ABC-type thermal ALD of Ru on Ru(0001) (A = RuH2(PF3)4, B = O2, C = H2), doses: 10 Pa for 2 s then 100 Pa for 10 s then 100 Pa for 10 s, with 5 s purges by a mean-field microkinetic model on r2SCAN+rVV10//rev-vdW-DF2 (worse than guessing on published processes) (remark: this model missed its lab check; no growth of Ru; that may be false, as this functional puts deposition too far uphill) -> net Ru growth per cycle (200 °C) 0.14 atoms/nm²